First-principles data

Task: estimate the r2SCAN+rVV10 result for ZnSnO2 (P4/nmm, no. 129).
Answer: hole mass (harmonic mean over directions) 0.590 m_e

Q: What does r2SCAN+D4 give for potassium cadmium trifluoride (Pm-3m, no. 221) (fixed KZnF3 cell) (remark: doubtful)?
A: The hole mass (harmonic mean over directions) is 0.825 m_e.

Task: estimate the mBJ result for Sn3GeO8 (P2) (remark: doubtful).
Answer: hole mass (harmonic mean over directions) 3.193 m_e

Q: What does PBE give for ordered HfSn0.5Ge0.5O4 (Cmmm, no. 65) (+1% biaxial strain in (001), no Poisson relaxation)?
A: The hole mass (harmonic mean over directions) is 1.826 m_e.

Q: What does PBEsol give for ordered Mg0.25Hg0.25Zn0.5O (Ima2, no. 46) (remark: doubtful: the gap is so narrow that the bands may be inverted)?
A: The hole mass (harmonic mean over directions) is 0.277 m_e.

Task: estimate the PBE result for Mg6ZnO7 (R-3m, no. 166) (+1.2% biaxial strain parallel to (0001)).
Answer: hole mass (harmonic mean over directions) 2.244 m_e, energy relative to the unstrained cell 2.898 meV/atom and mean in-plane stress, positive in tension 4.212 GPa

Task: estimate the PBE result for KCuZrS3 (Cmcm, no. 63) (-1% biaxial strain parallel to (100)) (remark: doubtful).
Answer: hole mass (harmonic mean over directions) 0.554 m_e

Q: What does PBE give for TiWO5 (I4mm, no. 107) (remark: doubtful)?
A: The hole mass (harmonic mean over directions) is 1.479 m_e.

Q: What does PBEsol give for YAgSTe (Pmm2, no. 25) (fixed ScAgSTe cell) (remark: doubtful)?
A: The hole mass (harmonic mean over directions) is 0.304 m_e.

Task: estimate the PBEsol result for CSn2SiO8 (P3m1, no. 156) (remark: doubtful).
Answer: hole mass (harmonic mean over directions) 3.406 m_e

Q: What does AM05 give for GaAl2Sb3 (Imm2, no. 44) (uniaxial strain ε = +2% along [010])?
A: The hole mass (harmonic mean over directions) is 0.116 m_e.

Task: estimate the SCAN result for h-boron nitride (P63/mmc, no. 194) (+3% biaxial strain in (0001), no Poisson relaxation) (remark: doubtful).
Answer: hole mass (harmonic mean over directions) 1.003 m_e

Q: What does mBJ give for ZnLaScO4 (I4mm, no. 107)?
A: The hole mass (harmonic mean over directions) is 0.817 m_e.

Q: What does LDA give for ordered Mg0.4Zn0.6O (Cm, no. 8) (uniaxial strain ε = +1% along [100]) (remark: doubtful)?
A: The hole mass (harmonic mean over directions) is 0.729 m_e.

Q: What does PBE give for W2MoO9 (Cmmm, no. 65) (remark: doubtful: the gap is so narrow that the bands may be inverted)?
A: The hole mass (harmonic mean over directions) is 1.920 m_e.

Experimentally, unstrained TiO2 (anatase, I41/amd) has a hole mass of 0.8 m_e (298 K).
Task: estimate the PBE result for anatase titanium(IV) oxide (I41/amd, no. 141) (+1.6% biaxial strain in (100), no Poisson relaxation).
Answer: hole mass (harmonic mean over directions) 1.523 m_e, energy relative to the unstrained cell 6.473 meV/atom and mean in-plane stress, positive in tension 5.750 GPa